First-principles data

Q: What does B2GP-PLYP-D3(BJ)//ωB97X-D3(BJ) give for the gas-phase ion-pair formation e⁻ + BEt → B⁻ + C2H5⁺ + e⁻ (remark: not checked against measurements)?
A: The thermochemical threshold at 0 K is 11.50 eV.

Q: What does r²SCAN give for Si (space group Fd-3m) (under a constant hydrostatic tension of 2 GPa, in tension along [100], other stresses relaxed, stress and strain counted from the hydrostatic state)?
A: The relative change in volume ΔV/V$_0$ under 15% tensile strain is 9.5 %, the relative change in volume ΔV/V$_0$ under 17.5% tensile strain is 11.5 %, the relative change in volume ΔV/V$_0$ under 20% tensile strain is 13.6 %, the relative change in volume ΔV/V$_0$ under 22.5% tensile strain is 15.7 %, the relative change in volume ΔV/V$_0$ under 25% tensile strain is 17.6 % and the relative change in volume ΔV/V$_0$ under 27.5% tensile strain is 19.1 %.

Q: What does r²SCAN give for an In atom (neighbours O at 2.10, 2.12, 2.13 and 2.23 Å; H at 1.79 Å; nearest metal In at 3.27 Å; 1.79 Å from the defect) at an O vacancy holding one H (charge -1; as H on metal; the missing O was bonded to 2 In and 1 Ga; nearest metals In at 1.8 Å, In at 2.2 Å, Ga at 2.9 Å, Ga at 3.2 Å and Ga at 3.2 Å) in amorphous ternary oxide containing indium and gallium in a mole ratio of 2 to 1 (remark: such values missed their lab check, which had only other elements; a learned potential made the glass; it may ionize in a larger cell; metals trap two of the electrons, and in HSE06 such forms are almost never as stable as charge +1)?
A: The ¹¹⁵In C_Q is -200 MHz and the asymmetry η$_Q$ of the quadrupole coupling tensor is 0.59.

Task: estimate the scalar-relativistic r2SCAN result for an isolated pair of neutral Mo and Hf atoms (lowest electronic state found, head-on collision, by centre-of-mass energy) (remark: not checked against measurements).
Answer: minimum interatomic separation R$_{min}$ in a collision at 300 eV 0.930 Å, minimum interatomic separation R$_{min}$ in a collision at 1000 eV 0.702 Å and minimum interatomic separation R$_{min}$ in a collision at 3000 eV 0.519 Å

Q: What does transition-state theory on rev-vdW-DF2//r2SCAN+rVV10 give for MoCl5 adsorbed on a full inhibitor layer of HCOOH (bound by HCOOH + OH* → CHO2* + H2O; 4.1 per nm²), less one molecule per cell, on amorphous SiO2 with 4.1 OH per nm² (1.45 nm² cell, gas at 10 Pa) (remark: not checked against measurements; one patch of a glass that a learned potential made; the slab has a lower form; with estimated vibrations)?
A: The base-10 logarithm of the equilibrium fractional coverage of the intact adsorbate at 400 °C, without reactions is -8.0.

Task: estimate the RPBE on rescaled r2SCAN geometries result for a free-standing 0.78 nm thick (111) film of RuAl (space group Pm-3m) (9 atomic layers, both faces Al-terminated, with 6.5 N atoms/nm² adsorbed in an ordered layer on the top face, 300 K, current along [10-1]) (remark: not checked against measurements).
Answer: ballistic conductance per unit width 4.56 G₀/nm, ballistic conductance normalised to cross-sectional area 0.451 ×10¹⁵ S/m², ballistic conductance per unit area relative to bulk 0.340, σ/σ$_{bulk}$ (same constant τ) 0.160 and fraction of the adsorbate-free film's ballistic conductance along the same lattice direction 0.892

Q: What does GGA-PBEsol give for manganese as a solute on the (100) face of copper (space group Fm$\bar{3}$m) (stepped (9 $\bar{1}$ 1) surface without reconstruction, 11.4 Å terraces, steps parallel to [011], one first-layer Cu at the terrace center replaced by Mn for every 7.6 Å of step) (remark: converged only to about 0.04 eV)?
A: The work function minus that of the bare surface is -0.04 eV.

Task: estimate the r2SCAN ΔSCF result for an In atom (with a share of the trapped electrons; neighbours O at 2.05, 2.23, 2.37 and 2.63 Å; nearest metal In at 2.90 Å; 1.44 Å from the defect) at an O vacancy holding one H (charge -1; as H on metal; the missing O was bonded to 2 In and 1 Ga; nearest metals In at 1.4 Å, In at 1.8 Å, Ga at 2.3 Å, Zn at 3.4 Å and Zn at 3.4 Å) in a-InGaZnO (In:Ga:Zn = 1:3:2) (remark: not checked against measurements; a learned potential made the glass; metals trap two of the electrons, and in HSE06 such forms are almost never as stable as charge +1; without the cell's charged background, about 0.2 eV higher per unit of positive charge).
Answer: In 3d BE shift vs. mean In BE of the defect-free film -0.37 eV

Task: estimate the harmonic transition-state theory on optB88-vdW//rev-vdW-DF2 result for CH$_3$CH(CH$_3$)NHCCH(ads) → CH$_3$CH(CH$_3$)NCCH(ads) + H(ads) on CoSi(100) with mixed Co/Si termination (remark: the same calculation in rev-vdW-DF2 missed its lab check on barriers).
Answer: log10 of the forward rate constant in s⁻¹ at 200 °C 6.0, log10 of the forward rate constant in s⁻¹ at 300 °C 7.2, log10 of the forward rate constant in s⁻¹ at 400 °C 8.1, log10 k$_b$ (s⁻¹ per site, unit coverages) at 300 °C 6.8 and log10 of the reactive sticking probability at 300 °C 0.0

Q: What does RPBE-D3//r2SCAN+rVV10 give for NH$_3$ adsorbed on hydroxylated hexagonal La$_2$O$_3$(0001) with 10.0 OH per nm² (molecular adsorption, coverage 0.83 nm⁻²) (remark: not checked against measurements; one of several forms of this termination; the surface is metastable, as it has a lower form; a bond of the surface opens)?
A: The adsorption energy, defined as E(adsorbate/surface) − E(surface) − E(free adsorbate) is -0.59 eV.

Task: estimate the r2SCAN+SOC + Boltzmann transport with a constant mean free path result for B2 LuCd (r2SCAN-optimized geometry) (remark: the same calculation in r2SCAN missed its lab check; the mean Hall coefficient's sign depends on the scattering that is assumed).
Answer: low-field ordinary Hall constant at 295 K (positive if hole-like) 1.09 ×10⁻¹⁰ m³/C

Q: What does rev-vdW-DF2//r2SCAN+rVV10 give for the etch step *AuCl + *Cl → AuCl2(g) (the Au is an adatom, and takes Cl from the terrace) on Au(111) with 0.9 Cl/nm² on the terrace (surface unit cell of 1.16 nm²) (remark: not checked against measurements; its electronic state is in doubt; the open-shell product is less sure)?
A: The net reaction energy after product desorption is 1.95 eV and the desorption energy of the gaseous reaction product is 2.47 eV.

Q: What does r2SCAN+rVV10//rev-vdW-DF2 give for the reaction OH* → H* + O* on Ir(111) precovered with 9.7 O per nm² (1.03 nm² cell) (remark: the same calculation in rev-vdW-DF2 missed its lab check on clean surfaces' barriers; the layer rearranges into a higher form than its reference, and a lower one may exist; the barrier may be too high, as the path starts above the reactants' lowest state; the search may have missed a lower arrangement of the layer)?
A: The barrier height from the adsorbed reactant to the transition state is 1.77 eV and the transition-state energy relative to the separately adsorbed products is 1.04 eV.

Q: What does r2SCAN with semicore states give for an O atom (bonded to 1 In, 1 Ga and 2 Zn at 1.86 to 2.19 Å) in a-InGaZnO (In:Ga:Zn = 2:1:2) (pristine, quenched model 3) (remark: such values missed their lab check; a learned potential made the glass)?
A: The C_Q (e²qQ/h) of ¹⁷O is 2.71 MHz.

Task: estimate the HSE06 ΔSCF on r2SCAN+rVV10 geometries result for a surface Al atom (bonded to 4 O, and to N of the adsorbate; 1.7 Å below the adsorbate-free surface's top heavy atom) beside intact adsorbed SiMe2(NMe2)2 on amorphous Al2O3 with 7.2 OH per nm² (coverage 0.90 per nm²) (remark: its lab check passed, but had no case like this; one small patch, and a learned potential made the glass; the surface is metastable, as it has a lower form; its calibration, in a metal, may not carry over).
Answer: Al 2p3/2 XPS peak position on a binding-energy scale zeroed at the adsorbate-free surface's vacuum level and calibrated with one measured line 79.95 eV

Q: What does DFT-LDA give for Hf$_{0.5}$Zr$_{0.5}$O$_2$:Lu (Pca2₁, 6.25% cation-site substitution, 1.56% of O sites vacant for charge balance) ((001) layer biaxially strained by 0%, one Hf$_{15}$Zr$_{15}$Lu$_2$O$_{63}$ quasirandom cell, no configurational averaging) (remark: not checked against measurements)?
A: The a is 5.201 Å, the b is 5.007 Å and the cell length c is 5.037 Å.

Q: What does RPBE//rev-vdW-DF2 give for scission of surface-bound CCHCHCCHC into surface-bound CCHCHC and CHC on Ru(0001)?
A: The barrier height from the adsorbed reactant to the transition state is 1.13 eV.

Task: estimate the HSE result for Lu$_2$ReC$_2$ (space group Pnma) (r²SCAN meta-GGA geometry, axes labelled c, a, b from longest to shortest).
Answer: resistivity–mean free path product for transport along a, constant-λ approximation 22.2 ×10⁻¹⁶ Ω m², (ρ₀λ)_b, constant mean free path 21.8 ×10⁻¹⁶ Ω m², (ρ₀λ)_c, constant mean free path 40.3 ×10⁻¹⁶ Ω m² and ρ×λ figure of merit (constant mean free path, from the isotropic average of the conductivity tensor) 25.9 ×10⁻¹⁶ Ω m²

Task: estimate the HSE result for Si on Hf's site in HfO2 (space group Pca21) (charge +1, spin 1/2, about C1 symmetry, nucleus: Hf with 7 O at 2.01 to 2.48 Å, 2.48 Å from the atom with the most spin) (remark: the electron may be partly the host's own; the isotropic part lacks core polarization).
Answer: isotropic hyperfine coupling constant of ¹⁷⁷Hf -4.10 MHz and dipolar ¹⁷⁷Hf hyperfine coupling constant T (A∥ = a$_{iso}$ + 2T) 0.15 MHz

Q: What does RPBE on rescaled rev-vdW-DF2 geometries give for Ta(110) with one top-layer Ta atom replaced by Ag (remark: the same calculation in rev-vdW-DF2 missed its lab check on pure metals)?
A: The formation energy of substitutional Ag on the Ta site (referenced to the elemental solids) is -0.03 eV and the energy of segregation from the corresponding site 4.6 Å deep to this site (negative if favorable) is -0.81 eV.

Task: estimate the CCSD(T)//PBE0-D3(BJ) result for the gas-phase reaction SiHCl3 + NH3 → SiCl3(NH2) + H2 (remark: not checked against measurements; the barrier from the reactants' complex may be much higher).
Answer: one-step activation enthalpy at 298 K relative to the separated reactants 163.6 kJ/mol

Task: estimate the r2SCAN with HSE06 band edges result for a Ga dopant on a Ti site ($\mathrm{Ga_{Ti}}$) in rhombohedral barium titanate (remark: this method missed its lab check).
Answer: maximum stable charge state, q$_{max}$ 1 e and lower limit of the stable charge states -1 e

Task: estimate the HSE06+rVV10 on r2SCAN+rVV10 geometries result for one Ir atom on free-standing monolayer 1H-MoS2 with O in place of one S of the upper face (remark: not checked against measurements).
Answer: permeation barrier through the sheet from the upper side, relative to the adsorption site where the atom lands 2.04 eV and E$_a$ for penetration of the sheet from below, from the landing site 2.61 eV

Task: estimate the r2SCAN+rVV10 result for the reaction In* + 3 F* + HBr(g) → In vacancy + InF2Br(g) + HF(g) at a top In atom (originally bonded to 6 F) on InF3(01-12) (1.17 nm² cell) (remark: this method missed its lab check on which materials etch).
Answer: overall ΔE per removed atom 4.19 eV

Task: estimate the PBEsol on r2SCAN geometries result for Ta interstitial in a-TiN (initial guess: largest voids, structure relaxed, mean across sites) (remark: the same calculation in r2SCAN missed its lab check; a learned potential made the glass; a lower path may be missing; single hops understate the barrier to diffusion).
Answer: minimum migration energy for one hop 1.96 eV and formation energy of the saddle-point configuration of the lowest-barrier hop, with μ_Ta = E(bulk Ta) 1.38 eV

Q: What does rev-vdW-DF2//r2SCAN+rVV10 give for the reaction [O]* + MoO2Cl2 → Cl* + [O]MoO2Cl* at a full inhibitor layer of CF3COOH (bound by CF3COOH → C2OF3* + O* + ½ H2; 3.9 per nm²) on bare Mo(110) (1.54 nm² cell) (remark: not checked against measurements)?
A: The reaction energy with the products still adsorbed, referenced to the separated reactants is -0.34 eV and the energy of the separated products relative to the separated reactants is 3.54 eV.

Task: estimate the HSE06 on r2SCAN geometries result for a Ga atom (bonded to 4 O; 2.30 Å from the defect) at an O vacancy holding two H (charge +2; as one H on metal and a hydroxyl; the missing O was bonded to 3 In; nearest metals In at 2.0 Å, In at 2.1 Å, In at 2.3 Å, Zn at 3.1 Å and In at 3.2 Å) in non-crystalline InGaZnO$_4$ (remark: such values missed their lab check; a learned potential made the glass).
Answer: ⁷¹Ga quadrupole coupling C_Q (eQV_zz/h) 17.3 MHz

Q: What does rev-vdW-DF2 give for PF on the (111) surface of platinum?
A: The net charge of the adsorbed species by Bader analysis is 0.47 e, the work function change upon adsorption at one adsorbate per 1.29 nm² is -0.06 eV and the highest-frequency harmonic mode of the adsorbate is 838 cm⁻¹.

Q: What does B2GP-PLYP-D3(BJ)//ωB97X-D3(BJ) give for the gas-phase dissociative electron attachment e⁻ + FeCpCl(CO) → FeCp(CO)⁻ + Cl (remark: not checked against measurements; a ground state's spin is unsure)?
A: The thermochemical threshold at 0 K is 2.63 eV.

Q: What does ωB97M-V/SMD//B3LYP-D4 give for the third transition state in the aqueous cleavage of the Ge-O bond of Ge(OH)3-OSiH3 (a cluster model of SiGe's oxide) by H2SO4 (3 further explicit waters, etchant at 1 mol/L, its parts already together, associative path; at this point: H transfer)?
A: The WBI of the Ge–O bond to the leaving group is 0.41, the IAO charge on the central Ge atom is 1.74 e and the intrinsic atomic orbital (IAO) charge of the departing oxygen is -0.83 e.

Task: estimate the ωB97X-D3(BJ) result for gaseous SnClBr2 (name: dibromochlorotin).
Answer: Hirshfeld partial charge on tin 0.44 e, Hirshfeld partial charge on chlorine -0.18 e, per-atom Br Hirshfeld charge -0.13 e, Sn Hirshfeld spin population 0.54, Cl Hirshfeld spin population 0.13 and Hirshfeld atomic spin population of each Br 0.17

Task: estimate the HSE06-D3(BJ)//r2SCAN+rVV10 result for the reaction Ga* + 3 F* + 2 HCl(g) → Ga vacancy + GaFCl2(g) + 2 HF(g) at a top Ga atom (originally bonded to 3 F and 2 O) on fluorinated β-Ga2O3(010), with 11.6 F per nm² (1.37 nm² cell) (remark: r2SCAN+rVV10 missed its lab check on which materials etch; the surface is metastable, as it has a lower form).
Answer: overall ΔE per removed atom 3.43 eV